{"formula": "CdHgSe2", "sg": "P-4m2", "xc": "DFT (PBE)", "wavenumber of the lowest-lying optical phonon at the Brillouin zone centre (negative if imaginary) [cm⁻¹]": 29.16}
{"formula": "B2NP", "sg": "#156", "xc": "PET-OMAD-S (machine-learned potential)", "wavenumber of the lowest-lying optical phonon at the Brillouin zone centre (negative if imaginary) [cm⁻¹]": 266.5}
{"formula": "Cd2SnS2Se", "sg": "#156", "xc": "PET-OMAD-S (machine-learned potential)", "wavenumber of the lowest-lying optical phonon at the Brillouin zone centre (negative if imaginary) [cm⁻¹]": 40.39}
{"formula": "CoFeC4", "sg": "#166", "xc": "PET-OMat-S (machine-learned potential)", "wavenumber of the lowest-lying optical phonon at the Brillouin zone centre (negative if imaginary) [cm⁻¹]": -192.0}
{"formula": "rhombohedral Sb", "sg": "#166", "xc": "WC", "wavenumber of the lowest-lying optical phonon at the Brillouin zone centre (negative if imaginary) [cm⁻¹]": 87.40}
{"formula": "Sr2BiTaO6", "sg": "I4/m", "xc": "DFT (LDA)", "wavenumber of the lowest-lying optical phonon at the Brillouin zone centre (negative if imaginary) [cm⁻¹]": -129.8}
{"formula": "wurtzite CdSe", "sg": "#186", "case": "(0001) biaxial strain, ε = -0.75%", "xc": "vdW-DF-C09", "wavenumber of the lowest-lying optical phonon at the Brillouin zone centre (negative if imaginary) [cm⁻¹]": 29.61}
{"formula": "Cd2MoSiO6", "sg": "#225", "xc": "MACE-MPA-0 (machine-learned potential)", "wavenumber of the lowest-lying optical phonon at the Brillouin zone centre (negative if imaginary) [cm⁻¹]": -249.2}
{"formula": "Hg3SnS2Te2", "sg": "#123", "xc": "PET-OMat-S (machine-learned potential)", "wavenumber of the lowest-lying optical phonon at the Brillouin zone centre (negative if imaginary) [cm⁻¹]": -122.6}
{"formula": "TaRe", "sg": "#65", "case": "+1% strain applied along the [010] axis", "xc": "DFT (LDA)", "wavenumber of the lowest-lying optical phonon at the Brillouin zone centre (negative if imaginary) [cm⁻¹]": 143.3}
{"formula": "CuBiNF", "sg": "#156", "xc": "BLYP", "wavenumber of the lowest-lying optical phonon at the Brillouin zone centre (negative if imaginary) [cm⁻¹]": -61.65}
{"formula": "BaSrF4", "sg": "P4/mmm", "xc": "DFT (LDA)", "wavenumber of the lowest-lying optical phonon at the Brillouin zone centre (negative if imaginary) [cm⁻¹]": 116.9}